First-principles data

formula & space group & method & remark & energy of mixing from AuSbS2 and AuAsS2 in the P-1 structure [meV/atom] \\
\hline
Au$_{2}$SbAsS$_{4}$ & #1 & r²SCAN & doubtful: the cell and its end members may not have kept one structure & 4.925 \\